Calculated properties

Compound	Space group	Theory	Result
Cs₃IrF₇	#127	hybrid DFT (HSE06)	sizes of the largest moments within atomic spheres (Ir) 0.54 μB
BaZn₂Al₃	#191	DFT (r2SCAN)	absorption of a small sphere in water (400 to 700 nm) 12 μm²/μm³; absorption of a small sphere in water (700 to 1350 nm) 4.7 μm²/μm³